We ran r2SCAN+rVV10 on amorphous Zr75Ba14Al11 oxynitride with 42% N (remark: a learned potential made the glass) and found that its density is 5.238 g/cm³, its Young's modulus is 115 GPa, its mean coordination of the cations is 5.82, its mean bond length is 2.246 Å and its formation energy is -2.68 eV/atom.

We ran r2SCAN+rVV10 on glassy Ge42As13Se45 (at.%) (remark: a learned potential made the glass) and found that its density is 4.699 g/cm³, its Young's modulus is 29.5 GPa, its mean coordination is 2.97, its mean bond length is 2.454 Å and its formation energy is -0.0977 eV/atom.